DFT results

Calculations on In2 Se1 in P-3m1 (-1.5% biaxial strain in the (11-20) plane) with r²SCAN (remark: without LO-TO splitting) yield an ω_max(Γ) of 129 1/cm.
Calculations on Cd3 Cu1 Pt4 in I4/mmm with r2SCAN+SOC (remark: doubtful: it includes the strain energy of another functional's geometry) yield an E_f of -0.29 eV/atom.
With r²SCAN, we obtain for ordered InP0.25As0.25Sb0.5 in R3m an average volume per atom of 31.1 Å³/atom.
Calculations on Pb1 Ra1 Se2 in R-3m with DD-r2SCANH yield a theoretical direct gap Eg,dir of 2.542 eV.
Calculations on Ga2 Ni4 Sc1 Y1 in P-6m2 with SevenNet-l3i5 (machine-learned potential) yield a single-crystal elastic constant C44 of 36.47 GPa, a Hill-averaged Poisson ratio of 0.350, a vL (polycrystal) of 5.029 km s⁻¹, a transverse wave speed cT in a polycrystalline solid of 2.413 km s⁻¹ and a θD from the mean sound velocity of 323.9 K.
Calculations on Al3 Ni1 Ru2 in P4/mmm with GGA-PBEsol yield an E_f of -0.67 eV/atom.
With PET-OMat-S+D3(BJ) (machine-learned potential), we obtain for CuTlI4 in I-4 (remark: without LO-TO splitting) an ω_max(Γ) of 147 1/cm.
With PET-OMAD-S (machine-learned potential), we obtain for Al5 As6 Ga1 in Pmm2 a Hill shear modulus of 36.48 GPa, a Young's modulus (Voigt–Reuss–Hill average) of 92.58 GPa, a Hill-averaged Poisson ratio of 0.269, an empirical Vickers hardness estimate of 5.509 GPa, a vL (polycrystal) of 5.401 km s⁻¹ and a transverse wave speed cT in a polycrystalline solid of 3.037 km s⁻¹.